We ran r2SCAN meta-GGA on hexagonal Ca₃ReH₇ [P6₃/mmc] and found that its density-of-states mass of conduction electrons is 2.3 mₑ, its electron effective density of states (Nc) at 300 K is 8.6e+19 cm⁻³, its energy separation between the two lowest conduction bands is 0.44 eV, its effective mass of a hole (m*_h) is 3.2 mₑ, its density of states effective mass of holes is 12 mₑ and its effective DOS N_v (T = 300 K) is 1e+21 cm⁻³.